Formula & Functional & Remark & Result \\
\hline
single Pd atom on free-standing graphene with a six-atom hole (one ring) & r2SCAN+rVV10 & this method missed its lab check & depth of the deepest binding site below the free-atom energy (positive if bound) 6.41 eV; energy change on moving one Pd atom from the bulk to its most stable site -1.97 eV; energy change from an adatom on the pristine sheet to the most stable site -4.89 eV \\
one Li atom on free-standing monolayer 1H-NbS2 with one S vacancy in the upper face & r2SCAN+rVV10 on rev-vdW-DF2 geometries & this method missed its lab check; noisy, as this method makes the sheet falsely magnetic & depth of the deepest binding site below the free-atom energy (positive if bound) 3.63 eV; transition-state energy relative to the isolated atom, for passage through the sheet -0.13 eV; energy change from an adatom on the pristine sheet to the most stable site 0.03 eV; energy change from an adatom on the pristine sheet to the transition state for crossing the sheet 3.53 eV \\